{"formula": "AlSiSe", "sg": "R-3m", "xc": "r²SCAN+rVV10", "calculated bandgap [eV]": 1.4}
{"formula": "tetragonal Ga3Co2Mn", "sg": "P4/mmm", "xc": "DFT-r2SCAN", "net magnetization [μB/atom]": 0.4}
{"formula": "CaPbN2", "sg": "I-42d", "xc": "DD-RSH-CAM", "calculated bandgap [eV]": 1.5}
{"formula": "Be2STe", "sg": "I-42d", "case": "+3.6% biaxial strain in the (001) plane", "xc": "GAM", "total energy per atom referenced to zero strain [meV per atom]": 17.10, "average of the two in-plane principal stresses (tension taken as positive) [GPa]": 3.942}
{"formula": "rhombohedral Sb2S2Se", "sg": "R-3m", "xc": "rVV10", "remark": "without LO-TO splitting", "highest-frequency Γ mode without LO–TO splitting [cm⁻¹]": 258}
{"formula": "LiO8", "sg": "C2", "xc": "DFT-r2SCAN", "remark": "doubtful", "lattice parameter b [Å]": 6.017, "average nearest-neighbor distance [Å]": 1.318}
{"formula": "trigonal BTe", "sg": "P-3m1", "xc": "rVV10", "remark": "without LO-TO splitting", "highest-frequency Γ mode without LO–TO splitting [cm⁻¹]": 975}
{"formula": "monoclinic ordered Ca2SeBr0.5Cl1.5", "sg": "Cm", "xc": "evGW0@r²SCAN", "calculated bandgap [eV]": 6.0}